NbN (Fm$\bar{3}$m) (compressive loading in the [100] direction, uniaxial stress state) was studied in DFT-r2SCAN (remark: in r2SCAN the structure is unstable, or nearly so, even before it's strained), where its compressive true stress σ$_{true}$ at 23% compressive strain equals 426.0 GPa, its compressive true stress σ$_{true}$ at 23.5% compressive strain equals 431.2 GPa, its compressive true stress σ$_{true}$ at 24% compressive strain equals 425.6 GPa, its compressive true stress σ$_{true}$ at 24.9% compressive strain equals 422.8 GPa, its compressive true stress σ$_{true}$ at 26% compressive strain equals 424.4 GPa and its compressive true stress σ$_{true}$ at 26.5% compressive strain equals 417.1 GPa.